DFT results

Sc3MoMn8 in P1 by r2SCAN -> plasma energy ħω_p 1.07 eV, square root of the mean-square Fermi velocity 0.96 ×10⁵ m/s, λ × ρ_0 45.1 ×10⁻¹⁶ Ω m², lowest Drude plasma frequency 0.93 eV, highest plasma frequency ω_p in any direction 1.17 eV, best-axis ρλ 39.6 ×10⁻¹⁶ Ω m²
La₄NiAg in P2₁/m by r2SCAN -> slope of ln(magnetic moment) vs. ln(volume) 6.98, inverse volume compressibility 31.7 GPa
PtSbTe in Pmn2₁ by r2SCAN+rVV10 -> ⟨ε_2^inter⟩ (800–2500 nm) 21
CsPbYCl₆ in P312 by r2SCAN+rVV10 -> nearest-neighbour Y–Cl distance 2.65 Å, nearest-neighbour Pb–Cl distance 2.88 Å, nearest-neighbour Cs–Cl distance 3.43 Å